Computed values

formula & system & method & remark & result \\
\hline
amorphous Al2O3 with 7.2 OH per 100 Å² of surface & reaction [C2H3O2]* + WF6 → F* + [C2H3O2]WF5* at a full inhibitor layer of acetic acid (bound by AcOH + OH* → C2H3O2* + H2O; 5.4 per nm²), less one molecule per cell,, 1.11 nm² cell, gas at 10 Pa & transition-state theory on ωB97M-V//r2SCAN+rVV10 & not checked against measurements; one patch of a glass that a learned potential made; the reference layer relaxed to a lower form; the slab has a lower form; with estimated vibrations & log10 k_fwd (k_fwd in s⁻¹, adsorbed reactant) at 400 °C 5.7 \\
pristine Cu(111) & reaction HfCpCl3 → Hf(C5H5)Cl2* + Cl* (HfCpCl3 = trichloro(cyclopentadienyl)hafnium) at a full inhibitor layer of butanethiol (bound by BuSH → C4H9S* + ½ H2; 6.1 per nm²), 1.48 nm² cell, gas at 10 Pa & transition-state theory on optB88-vdW//r2SCAN+rVV10 & not checked against measurements; a surface atom is drawn up, over an unknown barrier; from a constrained structure, not a true saddle; its electronic state is in doubt; with estimated vibrations & log10 k_fwd (k_fwd in s⁻¹, adsorbed reactant) at 250 °C -20.9 \\
amorphous HfO2 with 6.7 OH per nm² & reaction O-H* + HfCp2Cl2 → O-Hf(C5H5)Cl2* + CpH (HfCp2Cl2 = dichlorobis(cyclopentadienyl)hafnium) at a full inhibitor layer of bis(dimethylamino)dimethylsilane (bound by SiMe2(NMe2)2 + H* → SiC4H12N* + C2H7N; 1.7 per nm²), 1.19 nm² cell, gas at 10 Pa & transition-state theory on optB88-vdW//r2SCAN+rVV10 & not checked against measurements; from a constrained structure, not a true saddle; one patch of a glass that a learned potential made; with estimated vibrations & log10 k_fwd (k_fwd in s⁻¹, adsorbed reactant) at 250 °C -12.2 \\
methylated a-SiO2 (SiOCH model) with 2.8 Si-CH3 and 1.4 OH per nm² & reaction O-H* + Ru(tmm)(CO)3 → O-Ru(CO)3(tmm·H)* (Ru(tmm)(CO)3 = tricarbonyl(trimethylenemethane)ruthenium) at a full inhibitor layer of octylphosphonic acid (bound by OctPO3H2 + OH* → PC8H18O3* + H2O; 0.7 per nm²), 1.45 nm² cell, gas at 10 Pa & transition-state theory on HSE06-D3(BJ)//r2SCAN+rVV10 & not checked against measurements; one patch of a glass that a learned potential made; the slab may have a lower form; with estimated vibrations & log10 k_fwd (k_fwd in s⁻¹, adsorbed reactant) at 250 °C -12.8 \\